Calculated properties

Within rev-vdW-DF2, Li$_2$NiO$_2$ (space group Immm) is found to have a calculated band gap of 0.62 eV.
Rb$_2$BaThSe$_4$ (space group P2/m) was studied in DFT (r2SCAN), where its mass per unit volume equals 4.949 g/cm³, its nearest-neighbor distance averaged over all atoms equals 3.117 Å, its lattice parameter along the a axis equals 8.007 Å, its lattice constant b equals 4.521 Å, its unit-cell edge length c equals 8.351 Å and its interaxial angle β in the conventional cell equals 108.1 deg.
Within DFT-LDA, Te$_2$As$_2$S (space group R$\bar{3}$m) is found to have a VRH shear modulus G of 26.65 GPa, an isotropic Young's modulus in the Voigt–Reuss–Hill (VRH) scheme of 65.98 GPa, a C$_{11}$ of 118.0 GPa, a C$_{12}$ of 26.30 GPa and a C$_{13}$ of 22.61 GPa.
MgHfNi$_2$ (space group Immm) was studied in DFT (PBEsol), where its calculated band gap equals 0.00 eV.